KSbSe2 in #15 by r2SCAN+rVV10 → density of states effective mass of holes mdh 1.026 mₑ, splitting between the top two valence bands at the VBM 0.44 eV, averaged effective mass of the heavier carrier type (electron or hole) 0.99 mₑ
potassium zinc arsenide (KZnAs) in #194 by r2SCAN → density of states effective mass of holes mdh 1.128 mₑ, splitting between the top two valence bands at the VBM 0.00 eV
Mg2AsI in P63mc by r2SCAN → density of states effective mass of holes mdh 3.159 mₑ, splitting between the top two valence bands at the VBM 0.00 eV